Simulation summary

1. SrWON2 (space group P1): HSE06+SOC intrinsic σ/τ at 600 K 1.2e-05 ×10¹⁸ per Ω m s
2. Ga2IrLa6 (space group Amm2), iridium-193 Mössbauer spectra: r2SCAN meta-GGA iridium quadrupole splitting Δ 2.11 mm/s, zz component of the Ir electric-field-gradient tensor in its principal axis system 13.1 ×10²¹ V/m², electric field gradient asymmetry η at the iridium nucleus 0.54
3. Co10HfLa (space group Pmmm): r²SCAN+SOC MAE density 1.82 MJ/m³, E_MCA 0.19 meV per magnetic atom, magnetocrystalline anisotropy field μ₀H_A 4.3 T, magnetic hardness parameter √(K/(μ₀M_s²)) 1.43, upper limit of the energy product 222 kJ/m³
4. CdTmCsTe3 (space group Cmcm), cell and ions relaxed in r2SCAN+rVV10: r²SCAN+U, with Tm³⁺ and U = 5 eV calculated band-gap energy 0.67 eV [observed: band gap = 2.01 eV (orthorhombic)]